Calculated properties

Q: What does r2SCAN give for SrCa10Mg2 intermetallic in Fmmm?
A: The quadrupole coupling size (Mg) is 3.52 MHz and the highest NQR line (Mg) is 1.05 MHz.

Q: What does r2SCAN give for Ti3NiRhIrGa3 in P-6?
A: The quadrupole coupling size (Ga) is 23.3 MHz and the highest NQR line (Ga) is 11.9 MHz.

Task: estimate the r2SCAN result for Ca2CoRh2Ir2B4 in Fmmm.
Answer: quadrupole coupling size (B) 1.04 MHz and highest NQR line (B) 0.570 MHz

Task: estimate the r2SCAN+rVV10 result for RbLiRuCl6 (rubidium lithium ruthenium chloride) in P312.
Answer: quadrupole coupling size (Li) 0.018 MHz, highest NQR line (Li) 0.009 MHz, field gradient Vzz (Ru) -21.4 ×10²¹ V/m², field gradient's asymmetry (Ru) 0.00, quadrupole coupling size (Ru) 238 MHz and highest NQR line (Ru) 71.3 MHz

Q: What does r2SCAN give for TiMnRh2 intermetallic in P4/mmm?
A: The quadrupole coupling size (Mn) is 4.50 MHz, the highest NQR line (Mn) is 1.35 MHz, the field gradient Vzz (Rh) is -3.93 ×10²¹ V/m² and the field gradient's asymmetry (Rh) is 0.00.

Q: What does r2SCAN give for Ni5Ga2Al intermetallic in Cmmm?
A: The quadrupole coupling size (Al) is 7.27 MHz and the highest NQR line (Al) is 2.07 MHz.

Task: estimate the r2SCAN result for Sc2MgZr2 intermetallic in P-3m1.
Answer: quadrupole coupling size (Mg) 8.28 MHz, highest NQR line (Mg) 2.48 MHz, field gradient Vzz (Zr) 7.09 ×10²¹ V/m², field gradient's asymmetry (Zr) 0.00, quadrupole coupling size (Zr) 30.2 MHz and highest NQR line (Zr) 9.05 MHz

Task: estimate the r2SCAN result for EuMgNiH4 in P213.
Answer: quadrupole coupling size (Mg) 12.1 MHz, highest NQR line (Mg) 3.64 MHz, field gradient Vzz (Ni) -3.15 ×10²¹ V/m², field gradient's asymmetry (Ni) 0.00, quadrupole coupling size (Ni) 12.3 MHz and highest NQR line (Ni) 6.16 MHz

Q: What does r2SCAN give for CsGd(SeO4)2 in P-3?
A: The quadrupole coupling size (Gd) is 182 MHz, the highest NQR line (Gd) is 91.0 MHz, the field gradient Vzz (Se) is -6.22 ×10²¹ V/m² and the field gradient's asymmetry (Se) is 0.00.

Task: estimate the r2SCAN result for RuB (ruthenium boride) in Immm.
Answer: quadrupole coupling size (B) 0.441 MHz and highest NQR line (B) 0.222 MHz

Q: What does r2SCAN give for Ti4NbAl3 intermetallic in P4/mmm?
A: The quadrupole coupling size (Nb) is 43.7 MHz and the highest NQR line (Nb) is 7.28 MHz.

Q: What does r2SCAN give for HfTiPd intermetallic in I4mm?
A: The quadrupole coupling size (Ti) is 10.8 MHz, the highest NQR line (Ti) is 2.30 MHz, the field gradient Vzz (Pd) is -6.62 ×10²¹ V/m², the field gradient's asymmetry (Pd) is 0.00, the quadrupole coupling size (Pd) is 106 MHz and the highest NQR line (Pd) is 31.7 MHz.

Q: What does r2SCAN give for La2Ni2Ga intermetallic in Cmmm?
A: The quadrupole coupling size (Ni) is 23.8 MHz, the highest NQR line (Ni) is 12.4 MHz, the field gradient Vzz (Ga) is -5.33 ×10²¹ V/m², the field gradient's asymmetry (Ga) is 0.21, the quadrupole coupling size (Ga) is 22.0 MHz and the highest NQR line (Ga) is 11.1 MHz.

Q: What does r2SCAN give for La2MgRhO6 (lanthanum magnesium rhodium oxide) in P-1?
A: The quadrupole coupling size (Mg) is 1.69 MHz, the highest NQR line (Mg) is 0.487 MHz, the field gradient Vzz (Rh) is -12.4 ×10²¹ V/m² and the field gradient's asymmetry (Rh) is 0.57.

Q: What does r2SCAN give for NZP-type NaZr2(AsO4)3?
A: The quadrupole coupling size (Zr) is 3.99 MHz, the highest NQR line (Zr) is 1.20 MHz, the field gradient Vzz (As) is 1.88 ×10²¹ V/m², the field gradient's asymmetry (As) is 0.11, the quadrupole coupling size (As) is 14.1 MHz and the highest NQR line (As) is 7.07 MHz.

Q: What does r2SCAN give for Zr6BBi2 in P-62m?
A: The quadrupole coupling size (Bi) is 17.6 MHz and the highest NQR line (Bi) is 2.93 MHz.

Task: estimate the r2SCAN+rVV10 result for CoTh2Br2 in C2/m.
Answer: quadrupole coupling size (Th) 1800 MHz, highest NQR line (Th) 498 MHz, field gradient Vzz (Br) -2.34 ×10²¹ V/m², field gradient's asymmetry (Br) 0.79, quadrupole coupling size (Br) 17.5 MHz and highest NQR line (Br) 9.61 MHz

Q: What does r2SCAN give for TlAg2GaF6 in R-3?
A: The quadrupole coupling size (Ga) is 0.532 MHz, the highest NQR line (Ga) is 0.266 MHz, the field gradient Vzz (F) is 8.29 ×10²¹ V/m² and the field gradient's asymmetry (F) is 0.33.

Task: estimate the r2SCAN result for ordered Mg0.75Zn0.25Pd in I4/mmm.
Answer: quadrupole coupling size (Zn) 3.02 MHz and highest NQR line (Zn) 0.905 MHz

Q: What does r2SCAN give for V6Ge2B in P-62m?
A: The quadrupole coupling size (B) is 0.110 MHz and the highest NQR line (B) is 0.055 MHz.

Task: estimate the r2SCAN result for Rb2NaTlF6 (rubidium sodium thallium fluoride) in C2/m.
Answer: quadrupole coupling size (Na) 0.127 MHz, highest NQR line (Na) 0.064 MHz, field gradient Vzz (Tl) 0.47 ×10²¹ V/m² and field gradient's asymmetry (Tl) 0.50

Q: What does r2SCAN give for Ir2InB (iridium indium boride) in Imm2?
A: The quadrupole coupling size (B) is 0.497 MHz and the highest NQR line (B) is 0.249 MHz.

Task: estimate the r2SCAN+rVV10 result for C13H8Br3NO in P-1.
Answer: quadrupole coupling size (N) 3.81 MHz and highest NQR line (N) 2.86 MHz

Q: What does r2SCAN give for NbAuZn intermetallic in I4mm?
A: The quadrupole coupling size (Zn) is 2.77 MHz and the highest NQR line (Zn) is 0.830 MHz.

Task: estimate the r2SCAN+rVV10 result for Ba2Sr2Bi2Se (barium strontium bismuth selenide) in I4/mmm.
Answer: quadrupole coupling size (Sr) 81.3 MHz, highest NQR line (Sr) 13.5 MHz, field gradient Vzz (Bi) -24.8 ×10²¹ V/m², field gradient's asymmetry (Bi) 0.00, quadrupole coupling size (Bi) 253 MHz and highest NQR line (Bi) 42.2 MHz

Task: estimate the r2SCAN+rVV10 result for Cs2K2CdSb2 (cesium potassium cadmium antimonide) in R-3m.
Answer: quadrupole coupling size (K) 3.86 MHz, highest NQR line (K) 1.93 MHz, field gradient Vzz (Cd) -27.5 ×10²¹ V/m², field gradient's asymmetry (Cd) 0.00, field gradient Vzz (Sb) 15.7 ×10²¹ V/m² and field gradient's asymmetry (Sb) 0.00

Task: estimate the r2SCAN result for SrCo2Ga9 intermetallic in P6/mmm.
Answer: quadrupole coupling size (Co) 19.7 MHz and highest NQR line (Co) 4.22 MHz

Q: What does r2SCAN+U+rVV10 give for C12H16I3KMnO15 in P1?
A: The quadrupole coupling size (Mn) is 24.7 MHz and the highest NQR line (Mn) is 7.06 MHz.

Task: estimate the r2SCAN+rVV10 result for BaBi2Sb (barium bismuth antimonide) in C2/m.
Answer: quadrupole coupling size (Bi) 547 MHz, highest NQR line (Bi) 90.2 MHz, field gradient Vzz (Sb) -46.0 ×10²¹ V/m², field gradient's asymmetry (Sb) 0.17, quadrupole coupling size (Sb) 604 MHz and highest NQR line (Sb) 180 MHz

Q: What does r2SCAN give for KLu(SeO4)2 in R-3?
A: The quadrupole coupling size (Lu) is 366 MHz, the highest NQR line (Lu) is 78.3 MHz, the field gradient Vzz (Se) is -6.75 ×10²¹ V/m² and the field gradient's asymmetry (Se) is 0.00.

Q: What does r2SCAN give for Sr4CaAu2O8 in I4/mmm?
A: The quadrupole coupling size (Ca) is 0.641 MHz, the highest NQR line (Ca) is 0.137 MHz, the field gradient Vzz (O) is 14.5 ×10²¹ V/m², the field gradient's asymmetry (O) is 0.13, the quadrupole coupling size (O) is 8.98 MHz and the highest NQR line (O) is 2.68 MHz.

Task: estimate the r2SCAN+rVV10 result for C8H10KNO6S in P-1.
Answer: quadrupole coupling size (N) 3.05 MHz, highest NQR line (N) 2.68 MHz, field gradient Vzz (S) 6.95 ×10²¹ V/m², field gradient's asymmetry (S) 0.12, quadrupole coupling size (S) 11.7 MHz and highest NQR line (S) 5.85 MHz